Compound	Space group	System	Functional	Remark	Result
SnGeS2	-	atomically thin sheet	MS2	doubtful: it includes the strain energy of another functional's geometry	E_form -0.32 eV atom⁻¹
CdHgSTe	P3m1, trigonal	-2% (0001) biaxial strain	PBEsol	without LO-TO splitting	highest Γ-point phonon frequency 261 1/cm